First-principles data

We ran transition-state theory on r2SCAN+rVV10 on the reaction N-H* + Ru(EtCp)2 → N-Ru(EtCp)* + EtCpH (Ru(EtCp)2 = bis(ethylcyclopentadienyl)ruthenium) at a full inhibitor layer of butanoic acid (bound by nPrCOOH + NH2* → C4H7O2* + NH3; 4.3 per nm²) on amorphous Si3N4 with 4.3 NH2 and 4.3 NH per nm² (1.16 nm² cell, gas at 10 Pa) (remark: not checked against measurements; from a constrained structure, not a true saddle; its edge-sharing tetrahedra may be unusually reactive; one patch of a glass that a learned potential made; the final products' energy is unknown; the slab has a lower form; with estimated vibrations) and found that its base-10 logarithm of the per-site net rate in s⁻¹ at 150 °C, assuming no competing reactions is -65.5, its base-10 logarithm of the per-site net rate in s⁻¹ at 250 °C, assuming no competing reactions is -53.2 and its base-10 logarithm of the per-site net rate in s⁻¹ at 350 °C, assuming no competing reactions is -44.9. We ran transition-state theory on optB88-vdW//r2SCAN+rVV10 on the reaction O-H* + HfCl4 → O-HfCl3* + HCl at a full inhibitor layer of bis(dimethylamino)dimethylsilane (bound by SiMe2(NMe2)2 + H* → SiC4H12N* + C2H7N; 2.0 per nm²) on amorphous TiO<sub>2</sub> surface with an OH density of 4.1 nm⁻² (1.46 nm² periodic slab, gas held at 10 Pa) (remark: not checked against measurements; from a constrained structure, not a true saddle; one patch of a glass that a learned potential made; the products lie above the transition state; the separated products may be too high; with estimated vibrations) and found that its base-10 logarithm of the per-site net rate in s⁻¹ at 150 °C, assuming no competing reactions is 4.0, its base-10 logarithm of the per-site net rate in s⁻¹ at 250 °C, assuming no competing reactions is 4.0 and its base-10 logarithm of the per-site net rate in s⁻¹ at 350 °C, assuming no competing reactions is 3.8. We ran transition-state theory on ωB97M-V//r2SCAN+rVV10 on the reaction O-H* + Ru(tmm)(CO)3 → O-Ru(CO)3(tmm·H)* (Ru(tmm)(CO)3 = tricarbonyl(trimethylenemethane)ruthenium) at a full inhibitor layer of butanoic acid (bound by nPrCOOH + OH* → C4H7O2* + H2O; 3.4 per nm²) on amorphous SiO2 with 4.1 OH per nm² (1.45 nm² cell, gas at 10 Pa) (remark: not checked against measurements; an unconfirmed saddle; one patch of a glass that a learned potential made; the product can fall back, so it assumes a further step that takes 1 s; the slab has a lower form; with estimated vibrations) and found that its base-10 logarithm of the per-site net rate in s⁻¹ at 150 °C, assuming no competing reactions is -21.7, its base-10 logarithm of the per-site net rate in s⁻¹ at 250 °C, assuming no competing reactions is -20.3 and its base-10 logarithm of the per-site net rate in s⁻¹ at 350 °C, assuming no competing reactions is -19.3. When the reaction Mo(NtBu)2(NMe2)2 → Mo(NtBu)2(NMe2)* + NMe2* (Mo(NtBu)2(NMe2)2 = bis(tert-butylimido)bis(dimethylamido)molybdenum) at a full inhibitor layer of acetylacetone (enol) (bound by Hacac → C5H7O2* + ½ H2; 3.3 per nm²), less one molecule per cell, on bare Mo(110) (1.54 nm² cell, gas at 10 Pa) is calculated with transition-state theory on rev-vdW-DF2//r2SCAN+rVV10 (remark: not checked against measurements; a product has no bond to the surface, and might desorb; the product can fall back, so it assumes a further step that takes 1 s; with estimated vibrations), the base-10 logarithm of the per-site net rate in s⁻¹ at 150 °C, assuming no competing reactions is -19.2, the base-10 logarithm of the per-site net rate in s⁻¹ at 250 °C, assuming no competing reactions is -17.3 and the base-10 logarithm of the per-site net rate in s⁻¹ at 350 °C, assuming no competing reactions is -17.3. When the reaction O-H* + Hf(MeCp)2Me(OMe) → O-Hf(MeCp)2(OMe)* + CH4 (Hf(MeCp)2Me(OMe) = methoxo(methyl)bis(methylcyclopentadienyl)hafnium) at a full inhibitor layer of aniline (bound by aniline + OH* → C6H6N* + H2O; 4.2 per nm²) on amorphous HfO<sub>2</sub> surface with an OH density of 6.7 nm⁻² (1.19 nm² periodic slab, gas held at 10 Pa) is calculated with transition-state theory on ωB97M-V//r2SCAN+rVV10 (remark: not checked against measurements; a surface atom is drawn up, over an unknown barrier; from a constrained structure, not a true saddle; one patch of a glass that a learned potential made; the final products' energy is unknown; with estimated vibrations), the base-10 logarithm of the per-site net rate in s⁻¹ at 150 °C, assuming no competing reactions is -41.2, the base-10 logarithm of the per-site net rate in s⁻¹ at 250 °C, assuming no competing reactions is -34.3 and the base-10 logarithm of the per-site net rate in s⁻¹ at 350 °C, assuming no competing reactions is -29.5. We ran transition-state theory on r2SCAN+rVV10 on the reaction O-H* + Hf(NMe2)4 → O-Hf(NMe2)3* + HNMe2 (Hf(NMe2)4 = tetrakis(dimethylamido)hafnium) at a full inhibitor layer of acetic acid (bound by AcOH + OH* → C2H3O2* + H2O; 5.4 per nm²) on amorphous Al<sub>2</sub>O<sub>3</sub> surface with an OH density of 7.2 nm⁻² (1.11 nm² periodic slab, gas held at 10 Pa) (remark: not checked against measurements; a surface atom is drawn up, over an unknown barrier; one patch of a glass that a learned potential made; the reference layer relaxed to a lower form; the slab has a lower form; with estimated vibrations) and found that its base-10 logarithm of the per-site net rate in s⁻¹ at 150 °C, assuming no competing reactions is -19.2, its base-10 logarithm of the per-site net rate in s⁻¹ at 250 °C, assuming no competing reactions is -16.5 and its base-10 logarithm of the per-site net rate in s⁻¹ at 350 °C, assuming no competing reactions is -14.7. We ran transition-state theory on ωB97M-V//r2SCAN+rVV10 on the reaction N-H* + HfCpCl3 → N-Hf(C5H5)Cl2* + HCl (HfCpCl3 = trichloro(cyclopentadienyl)hafnium) on (3 NH<sub>2</sub> + 1 NH<sub>3</sub>) per 4 top Al atoms on AlN(0001) (1.00 nm² periodic slab, gas held at 10 Pa) (remark: r2SCAN+rVV10 missed its lab check on sticking probabilities; the adsorbed by-product has given its proton to another atom; the polar slab has an unscreened field) and found that its base-10 logarithm of the per-site net rate in s⁻¹ at 150 °C, assuming no competing reactions is -8.0, its base-10 logarithm of the per-site net rate in s⁻¹ at 250 °C, assuming no competing reactions is -7.0, its base-10 logarithm of the per-site net rate in s⁻¹ at 350 °C, assuming no competing reactions is -6.4 and its base-10 logarithm of the per-site net rate in s⁻¹ at 450 °C, assuming no competing reactions is -5.9. We ran transition-state theory on r2SCAN+rVV10 on the reaction HfCp(NMe2)3 → C11H22HfN3* + H* (by C-H scission; HfCp(NMe2)3 = (cyclopentadienyl)tris(dimethylamido)hafnium) at a full inhibitor layer of ethanol (bound by EtOH → C2H5O* + ½ H2; 4.7 per nm²), less one molecule per cell, on bare Cu(111) surface (1.48 nm² periodic slab, gas held at 10 Pa) (remark: not checked against measurements; assumes that the H is carried off; the inhibitors move aside, over an unknown barrier; with estimated vibrations) and found that its base-10 logarithm of the per-site net rate in s⁻¹ at 150 °C, assuming no competing reactions is -6.1, its base-10 logarithm of the per-site net rate in s⁻¹ at 250 °C, assuming no competing reactions is -5.5 and its base-10 logarithm of the per-site net rate in s⁻¹ at 350 °C, assuming no competing reactions is -5.0. When the reaction [C2H5O]* + Ru(tmm)(CO)3 → [C2H5O]Ru(tmm)(CO)2* + CO (Ru(tmm)(CO)3 = tricarbonyl(trimethylenemethane)ruthenium) at a full inhibitor layer of ethanol (bound by EtOH + OH* → C2H5O* + H2O; 5.6 per nm²), less one molecule per cell, on native copper oxide modeled as Cu<sub>2</sub>O(100) with 5.6 bridging OH nm⁻² (1.43 nm² periodic slab, gas held at 10 Pa) is calculated with transition-state theory on r2SCAN+rVV10 (remark: not checked against measurements; a higher saddle may lie on the way; a surface atom is drawn up, over an unknown barrier; an unconfirmed saddle; with estimated vibrations), the base-10 logarithm of the per-site net rate in s⁻¹ at 150 °C, assuming no competing reactions is -31.6, the base-10 logarithm of the per-site net rate in s⁻¹ at 250 °C, assuming no competing reactions is -25.2 and the base-10 logarithm of the per-site net rate in s⁻¹ at 350 °C, assuming no competing reactions is -20.8. When the reaction Hf(OtBu)4 → Hf(OtBu)3* + OtBu* (Hf(OtBu)4 = tetrakis(tert-butoxo)hafnium) at a full inhibitor layer of butanal (bound by butanal → C4H7O* + ½ H2; 4.0 per nm²) on bare W(110) (1.48 nm² cell, gas at 10 Pa) is calculated with transition-state theory on r2SCAN+rVV10 (remark: not checked against measurements; from a constrained structure, not a true saddle; the final products' energy is unknown; with estimated vibrations), the base-10 logarithm of the per-site net rate in s⁻¹ at 150 °C, assuming no competing reactions is -62.2, the base-10 logarithm of the per-site net rate in s⁻¹ at 250 °C, assuming no competing reactions is -51.7 and the base-10 logarithm of the per-site net rate in s⁻¹ at 350 °C, assuming no competing reactions is -44.5. When the reaction MoO2Cl2 → MoO2Cl* + Cl* at a full inhibitor layer of 1,2,4-triazole (bound by triazole → C2H2N3* + ½ H2; 5.6 per nm²), less one molecule per cell, on clean TiN(100) (1.78 nm² periodic slab, gas held at 10 Pa) is calculated with transition-state theory on optB88-vdW//r2SCAN+rVV10 (remark: not checked against measurements; its electronic state is in doubt; the product can fall back, so it assumes a further step that takes 1 s; with estimated vibrations), the base-10 logarithm of the per-site net rate in s⁻¹ at 250 °C, assuming no competing reactions is 1.6, the base-10 logarithm of the per-site net rate in s⁻¹ at 400 °C, assuming no competing reactions is -1.6 and the base-10 logarithm of the per-site net rate in s⁻¹ at 550 °C, assuming no competing reactions is -3.9. We ran transition-state theory on optB88-vdW//r2SCAN+rVV10 on the reaction SiH3Cl → SiH3* + Cl* (opening one of the surface's Si-Si bonds) on Si(100)-(2×1), with one Cl on each dimer atom (1.18 nm² cell, gas at 10 Pa) (remark: r2SCAN+rVV10 missed its lab check on sticking probabilities; the product can fall back, so it assumes a further step that takes 1 s; with estimated vibrations) and found that its base-10 logarithm of the per-site net rate in s⁻¹ at 150 °C, assuming no competing reactions is -31.3, its base-10 logarithm of the per-site net rate in s⁻¹ at 250 °C, assuming no competing reactions is -27.4, its base-10 logarithm of the per-site net rate in s⁻¹ at 350 °C, assuming no competing reactions is -25.0 and its base-10 logarithm of the per-site net rate in s⁻¹ at 450 °C, assuming no competing reactions is -23.3. When the reaction O-H* + RuCp2 → O-Ru(C5H5)* + CpH (RuCp2 = bis(cyclopentadienyl)ruthenium) on OH-covered wurtzite CoO(0001) (5.7 bridging OH/nm²) as a model for the native oxide on Co (1.40 nm² periodic slab, gas held at 10 Pa) is calculated with transition-state theory on optB88-vdW//r2SCAN+rVV10 (remark: r2SCAN+rVV10 missed its lab check on sticking probabilities; this method nearly closes the oxide's gap; with estimated vibrations), the base-10 logarithm of the per-site net rate in s⁻¹ at 150 °C, assuming no competing reactions is -9.6, the base-10 logarithm of the per-site net rate in s⁻¹ at 250 °C, assuming no competing reactions is -7.7, the base-10 logarithm of the per-site net rate in s⁻¹ at 350 °C, assuming no competing reactions is -6.4 and the base-10 logarithm of the per-site net rate in s⁻¹ at 450 °C, assuming no competing reactions is -5.4. We ran transition-state theory on optB88-vdW//r2SCAN+rVV10 on the reaction Ti(NMe2)4 → Ti(NMe2)3* + NMe2* (Ti(NMe2)4 = tetrakis(dimethylamido)titanium) at a full inhibitor layer of acetylacetone (enol) (bound by Hacac → C5H7O2* + ½ H2; 2.5 per nm²) on bare Ru(0001) surface (1.57 nm² periodic slab, gas held at 10 Pa) (remark: not checked against measurements; from a constrained structure, not a true saddle; the inhibitors move aside, over an unknown barrier; the product can fall back, so it assumes a further step that takes 1 s; with estimated vibrations) and found that its base-10 logarithm of the per-site net rate in s⁻¹ at 150 °C, assuming no competing reactions is -22.8, its base-10 logarithm of the per-site net rate in s⁻¹ at 250 °C, assuming no competing reactions is -22.3 and its base-10 logarithm of the per-site net rate in s⁻¹ at 350 °C, assuming no competing reactions is -22.0. When the reaction O-H* + RuCp2 → O-Ru(C5H5)* + CpH (RuCp2 = bis(cyclopentadienyl)ruthenium) on amorphous WO<sub>3</sub> with an OH density of 4.1 nm⁻², as a model of native W oxide (1.46 nm² periodic slab, gas held at 10 Pa) is calculated with transition-state theory on r2SCAN+rVV10 (remark: this method missed its lab check on sticking probabilities; an approximate top, which may be no true saddle; one patch of a glass that a learned potential made; other bonds change too; with estimated vibrations), the base-10 logarithm of the per-site net rate in s⁻¹ at 150 °C, assuming no competing reactions is -1.9, the base-10 logarithm of the per-site net rate in s⁻¹ at 250 °C, assuming no competing reactions is -1.5, the base-10 logarithm of the per-site net rate in s⁻¹ at 350 °C, assuming no competing reactions is -1.2 and the base-10 logarithm of the per-site net rate in s⁻¹ at 450 °C, assuming no competing reactions is -1.0. We ran transition-state theory on HSE06-D3(BJ)//r2SCAN+rVV10 on the reaction O-H* + MoO2Cl2 → O-MoO2Cl* + HCl at a full inhibitor layer of bis(dimethylamino)dimethylsilane (bound by SiMe2(NMe2)2 + H* → SiC4H12N* + C2H7N; 3.1 per nm²), less one molecule per cell, on amorphous Ta<sub>2</sub>O<sub>5</sub> surface with an OH density of 4.7 nm⁻² (1.27 nm² periodic slab, gas held at 10 Pa) (remark: not checked against measurements; one patch of a glass that a learned potential made; the slab has a lower form; with estimated vibrations) and found that its base-10 logarithm of the per-site net rate in s⁻¹ at 250 °C, assuming no competing reactions is 1.8, its base-10 logarithm of the per-site net rate in s⁻¹ at 400 °C, assuming no competing reactions is 1.2 and its base-10 logarithm of the per-site net rate in s⁻¹ at 550 °C, assuming no competing reactions is 0.9.